DFT results

Formula & System & Method & Remark & ΔE_ads before reaction (negative if bound) [eV] \\
\hline
Ge(100)-(2×1):H with one H on each dimer atom & etch step (*Ge)2(*GeH)GeI + I(g) → (*Ge)(*GeH)GeI2 + *Ge• (I• breaking the Ge-Ge back bond), 1.28 nm² surface cell & HSE06-D3(BJ)//r2SCAN+rVV10 & not checked against measurements; without the halogen atom's spin-orbit coupling & -0.68 \\